Crystal & Symmetry & System & Functional & Remark & Result \\
\hline
ordered Ba$_{0.5}$Sr$_{0.5}$GaAl & #99 & $\mathrm{Ge_{Ga}}$ defect (site 1 of 2), 1 in 8 & optB86b-vdW & - & density of states within about 0.4 eV of the Fermi level 0.395 states/eV per atom \\
Nb$_5$Ru$_3$ & #123 & $\mathrm{Nb_{Ru}}$ (q = 0) defect (site 1 of 2), 32-atom cell & r2SCAN meta-GGA & - & density of states within about 0.4 eV of the Fermi level 0.965 states/eV per atom \\
Ag$_4$Au$_5$Cu & #10 & - & r²SCAN+SOC & - & density of states within about 0.4 eV of the Fermi level 0.259 states/eV per atom \\
Ca3ZnAl3Sn2 & P31m & neutral Al vacancy, 27-atom cell & DFT-LDA & - & density of states within about 0.4 eV of the Fermi level 0.321 states/eV per atom \\
ZrVB4 & P6/mmm & Hf substituting for Zr, 1 in 4 & HISS & - & density of states within about 0.4 eV of the Fermi level 0.245 states/eV per atom \\
Ti$_2$W$_3$N$_5$ & #187 & - & HSE06 hybrid DFT & - & density of states within about 0.4 eV of the Fermi level 0.207 states/eV per atom \\
fluorite-type CoSi$_2$ & - & $\mathrm{Cr_{Co}}$ defect, 1 in 8 & HSE06 hybrid DFT & - & density of states within about 0.4 eV of the Fermi level 0.226 states/eV per atom \\
MgNi$_2$AsO$_6$ & #146 & $\mathrm{Te_{As}}$ defect, 1 in 4 & HSE06 hybrid DFT & doubtful: the cell isn't fully relaxed & density of states within about 0.4 eV of the Fermi level 0.001 states/eV per atom; net spin moment of the cell 13 μB; largest spin moment on one atom 1.729 μB \\
211 MAX phase V$_2$AlC & - & $\mathrm{Y_{V}}$ defect, 1 in 16 & HSE06 hybrid DFT & - & density of states within about 0.4 eV of the Fermi level 0.382 states/eV per atom \\
A15-type V$_3$Ge & - & $\mathrm{Ca_{V}}$ defect, 1 in 24 & r2SCAN meta-GGA & - & density of states within about 0.4 eV of the Fermi level 1.043 states/eV per atom \\
HfTiZnGa & #119 & $\mathrm{Zn_{Ti}}$ (q = 0) defect, 32-atom cell & r2SCAN meta-GGA & - & density of states within about 0.4 eV of the Fermi level 0.653 states/eV per atom \\
Ru$_2$CoPtAl$_4$ & #65 & $\mathrm{V_{Ru}}$ (q = 0) defect, 32-atom cell & r2SCAN meta-GGA & - & density of states within about 0.4 eV of the Fermi level 0.352 states/eV per atom; spin polarisation near the Fermi level 0.67 %; net spin moment of the cell 2.702 μB; largest spin moment on one atom 1.095 μB \\
Ta$_4$Nb$_2$C$_3$ & #156 & $\mathrm{N_{C}}$ defect (site 1 of 3), 1 in 12 & MS-B86bl & - & density of states within about 0.4 eV of the Fermi level 0.320 states/eV per atom \\
Zr3Ti3GeSi2 & P31m & Hf substituting for Ti, 1 in 9 & DFT (PBEsol) & - & density of states within about 0.4 eV of the Fermi level 0.768 states/eV per atom \\
Hf6MoAl & C2/m & neutral Al-on-Hf antisite (12-fold site), 32-atom cell & DFT (PBEsol) & - & density of states within about 0.4 eV of the Fermi level 0.897 states/eV per atom \\
Sc9ZrAl2 & P4/mmm & Cd substituting for Al, 1 in 4 & DFT (PBEsol) & - & density of states within about 0.4 eV of the Fermi level 1.308 states/eV per atom \\
Cr2GaC MAX phase & P63/mmc & Ca substituting for Cr, 1 in 16 & r2SCAN meta-GGA & doubtful & density of states within about 0.4 eV of the Fermi level 0.562 states/eV per atom; spin polarisation near the Fermi level 35.89 %; net spin moment of the cell 16.42 μB; largest spin moment on one atom 2.324 μB \\
Sc$_4$SnC$_2$Se & #187 & $\mathrm{V_{C}}$ (q = 0) defect, 32-atom cell & HSE06 hybrid DFT & - & density of states within about 0.4 eV of the Fermi level 0.287 states/eV per atom \\
TiCrC$_2$ & #194 & $\mathrm{V_{C}}$ (q = 0) defect, 32-atom cell & HSE06 hybrid DFT & - & density of states within about 0.4 eV of the Fermi level 0.223 states/eV per atom \\
BaRh3Ge2 & P6/mmm & La substituting for Ba, 1 in 6 & vdW-DF3-opt1 & - & density of states within about 0.4 eV of the Fermi level 0.357 states/eV per atom \\
HfZr3C2 & P-3m1 & - & revTPSS & - & density of states within about 0.4 eV of the Fermi level 0.787 states/eV per atom \\
AlTaC$_2$ & #156 & $\mathrm{Si_{Al}}$ defect, 1 in 9 & DFT (PBEsol) & - & density of states within about 0.4 eV of the Fermi level 0.159 states/eV per atom \\
Cu$_6$NbO$_8$ & #225 & - & DFT (PBEsol) & - & density of states within about 0.4 eV of the Fermi level 0.541 states/eV per atom \\
TaZrS$_4$ & #10 & - & v2-sregTM & - & density of states within about 0.4 eV of the Fermi level 0.391 states/eV per atom \\
VNi14Ge & P4/mmm & neutral Ni vacancy (site 3 of 5), 32-atom cell & r²SCAN+rVV10 & doubtful: the average over energy may be far from the value at the Fermi level itself, and can even change the other way & density of states within about 0.4 eV of the Fermi level 0.998 states/eV per atom \\
Hf$_4$IrPd & #124 & $\mathrm{Ni_{Pd}}$ defect, 1 in 4 & r2SCAN meta-GGA & - & density of states within about 0.4 eV of the Fermi level 1.012 states/eV per atom \\
Ca$_2$FeWO$_6$ & #146 & - & DFT (PBEsol) & - & density of states within about 0.4 eV of the Fermi level 0.287 states/eV per atom; spin polarisation near the Fermi level -99.36 %; largest spin moment on one atom 3.511 μB \\
Ti$_4$CSb$_2$P & #164 & $\mathrm{As_{Sb}}$ defect, 1 in 8 & DFT (PBEsol) & - & density of states within about 0.4 eV of the Fermi level 0.587 states/eV per atom \\
W2Mo4C5Si & P3m1 & Sn substituting for Si, 1 in 4 & HSE06 hybrid DFT & - & density of states within about 0.4 eV of the Fermi level 0.291 states/eV per atom \\
SrPdAuAsBi & #129 & - & HSEsol & - & density of states within about 0.4 eV of the Fermi level 0.339 states/eV per atom \\
Sc$_5$SiSe$_4$ & #87 & - & WC & - & density of states within about 0.4 eV of the Fermi level 0.488 states/eV per atom \\
Hf3PtAl3Ge2 & P31m & neutral Ge-on-Al antisite, 27-atom cell & HSE06 hybrid DFT & - & density of states within about 0.4 eV of the Fermi level 0.424 states/eV per atom \\